{"compound": "pristine Mo(110)", "system": "surface Mo atom (bonded to 2 H and 10 Mo, and to Se of the adsorbate; 0.1 Å above the adsorbate-free surface's top heavy atom) beside reacted H2Se (split into Se (on Mo) and 2 × H (on Mo)), coverage 0.89 per nm²", "method": "r2SCAN ΔSCF on r2SCAN+rVV10 geometries", "remark": "its lab check passed, but had no case like this; other products may be lower", "BE(Mo 3d5/2) relative to the Fermi edge with single-line experimental calibration [eV]": 227.98, "Mo 3d5/2 CLS relative to the substrate component [eV]": 0.08, "Mo 3d5/2 XPS shift due to initial-state effects, measured from the substrate's own peak [eV]": 0.25, "final-state component of the Mo 3d5/2 CLS (referenced to the substrate line) [eV]": -0.17}